- Ni2AgCuAl6 in P3m1, neutral Ni vacancy (site 1 of 2), 40-atom cell, from the pure elements: DFT-r2SCAN energy of formation 2.06 eV
- Nb2Fe in I4/mmm, no. 139, neutral Nb-site vacancy (V(Nb)), 27-atom supercell, Nb-rich conditions: DFT-HSE06 (remark: doubtful: it includes the strain energy of another functional's geometry) energy of formation 4.30 eV
- KNiRhCl6 in P312, neutral Kr interstitial, 27-atom cell, from the pure elements: TM (remark: doubtful: it includes the strain energy of another functional's geometry) energy of formation 0.96 eV
- WRuCo2 in P4/mmm, no. 123, neutral Co-site vacancy (V(Co)), 32-atom cell, chemical potentials of the pure elements: DFT-r2SCAN energy of formation 2.30 eV
- Ba3Zn4Ga2 in C2/m, no. 12, neutral Zn-site vacancy (V(Zn)) (next to 2 Ga and 1 Zn), 27-atom cell, chemical potentials of the pure elements: DFT-PBEsol energy of formation 0.78 eV
- Ni6Zn2Ge in P-62m, no. 189, neutral Ni-site vacancy (V(Ni)) (13-fold site), 27-atom cell, chemical potentials of the pure elements: DFT-PBEsol energy of formation 1.32 eV
- Hf2CuAs4 in P-4m2, no. 115, neutral As-on-Cu antisite (As(Cu)), 28-atom cell, chemical potentials of the pure elements: DFT-r2SCAN (remark: doubtful) energy of formation 2.72 eV
- MoNiCu in P-6m2, no. 187, neutral Mo-on-Cu antisite (Mo(Cu)), 36-atom cell, chemical potentials of the pure elements: DFT-HSE06 (remark: doubtful: it includes the strain energy of another functional's geometry) energy of formation 1.57 eV
- TaSn2Se6, neutral Se-site vacancy (V(Se)) (next to 3 Sn) in a sheet, 27-atom cell, chemical potentials of the pure elements: DFT-PBEsol energy of formation 0.78 eV
- Ga7As5Sb2 in Cm, no. 8, neutral Sb-site vacancy (V(Sb)) (site 2 of 2), 42-atom cell, chemical potentials of the pure elements: SCAN+rVV10 (remark: doubtful: it includes the strain energy of another functional's geometry) energy of formation 2.47 eV
- Ca2Mg2CuP3 in P63/mmc, neutral Mg-on-Cu antisite, 48-atom cell, from the pure elements: PBEsol+D3 (remark: doubtful: it includes the strain energy of another functional's geometry) energy of formation 0.50 eV
- Re3SnS4Te4 in R3m, no. 160, neutral S-site vacancy (V(S)) (next to 2 Re), 24-atom cell, chemical potentials of the pure elements: DFT (LDA) (remark: doubtful: it includes the strain energy of another functional's geometry) energy of formation 2.90 eV
- Sn3Ge4 in Cm, no. 8, neutral Ge-site vacancy (V(Ge)) (site 3 of 8), 42-atom supercell, Ge-rich conditions: DFT-HSE06 (remark: doubtful: it includes the strain energy of another functional's geometry) energy of formation 2.17 eV
- Ta8W in I4/mmm, no. 139, neutral Ta-site vacancy (V(Ta)) (14-fold site), 27-atom supercell, W-rich conditions: optB88-vdW (remark: doubtful: it includes the strain energy of another functional's geometry) energy of formation 3.55 eV
- SrCaTi2O6 in I-42m, neutral Sr-on-Ca antisite, 40-atom cell, from the pure elements: DFT-r2SCAN energy of formation -0.11 eV
- ZrO2 in C2/m, no. 12, neutral Zr-site vacancy (V(Zr)) (site 1 of 2), 36-atom supercell, O-rich conditions: SCAN+rVV10 (remark: doubtful: it includes the strain energy of another functional's geometry) energy of formation 7.34 eV